Calculated properties

β-Si3N4 [P63/m], C on Si's site, net spin 1 μB at charge -1 and 0 μB at charge -2 / DD-r2SCAN (remark: one charge is never the lowest (negative U); such values missed their lab check) / emission linewidth at 0 K for hole capture by the -2 charge state: 0.88 eV
zincblende GaP, complex of a Ga-site vacancy and a S-for-P substitution (VGa–SP), charge 0, spin 1, about C3v symmetry, nucleus: P with 3 Ga at 2.34 to 2.36 Å, with the most spin, mean of 3 alike / PBEsol on HSE06 geometries / Voronoi spin population of the atom: 0.365 electrons
transition state of the gas-phase ligand exchange Al(CH3CH(CH3)O)(CH3)2 + GeH4 → AlH(CH3CH(CH3)O)(CH3) + GeH3CH3, singlet path / ωB97X-D3(BJ) / Ge-C distance (forming bond): 2.34 Å / Mayer bond order of the forming Ge-C bond: 0.47
clean tantalum (110) surface, ordered monolayer of C6H6O (R-OH → RO* + ½ H2, R = phenyl) / optB88-vdW on rev-vdW-DF2 geometries (remark: not checked against measurements; a small difference, which magnifies errors; at one density or more, a ring has leant over, and binds through its carbons) / ΔE<sub>rxn</sub> per additional molecule for a coverage change from 3.72 to 4.35 nm⁻² (exothermic if negative): -1.9 eV / ΔE<sub>rxn</sub> per additional molecule for a coverage change from 4.35 to 5.21 nm⁻² (exothermic if negative): -1.4 eV
monoclinic HfO<sub>2</sub>(-111) fluorinated to 18.3 F atoms/nm², C atom (bonded to 3 H and C, and to Hf of the surface) of intact adsorbed AlMe2(OiPr), coverage 0.76 per nm² / r2SCAN on r2SCAN+rVV10 geometries (remark: the surface is metastable, as it has a lower form; a bond of the surface opens) / atoms-in-molecules (AIM) charge on C in the ground state: -0.12 e / atoms-in-molecules (AIM) charge on C with the core vacancy present and its charge counted: -1.16 e / number of electrons gained by the adsorbate on core-hole formation from Bader analysis, which overestimates the charge transfer: 0.10
CH<sub>3</sub>CH(CH<sub>3</sub>)OH(a) → CH<sub>3</sub>C(CH<sub>3</sub>)OH(a) + H(a) on Ru(0001) precovered with 1.3 2,4-dimethylpentadienyl/nm², 1.59 nm² cell, dmpd: 2,4-dimethylpentadienyl / optB88-vdW//rev-vdW-DF2 (remark: the same calculation in rev-vdW-DF2 missed its lab check on clean surfaces' barriers; the clean surface's cell may differ in width) / difference in gas-referenced transition-state energy between the covered and clean surfaces (covered − clean): 0.12 eV
bond scission in adsorbed CH<sub>2</sub>CHCC yielding CHCHCC* + H* on the Si/Ti-terminated (131) plane of the C54 polymorph of TiSi<sub>2</sub> (Miller indices for a < b < c) / rev-vdW-DF2 (remark: not checked against measurements) / ΔE<sub>rxn</sub> (species adsorbed separately): 0.20 eV
hafnon (HfSiO<sub>4</sub>), complex of an O-site vacancy and a Ti-for-Hf substitution (VO–TiHf), in its lowest form at each charge / r2SCAN meta-GGA (remark: the supercell may bias an open shell's anisotropy; not checked against measurements) / lowest principal value of the defect elastic dipole, q = +1, Fermi energy at the valence-band maximum (expansion positive): -8.9 eV / median eigenvalue of P<sub>ij</sub> for q = +1 and E<sub>F</sub> = E<sub>v</sub> (positive = lattice expansion): -0.6 eV / largest elastic dipole eigenvalue at charge +1, Fermi energy at the valence-band maximum (positive if the lattice expands): 6.9 eV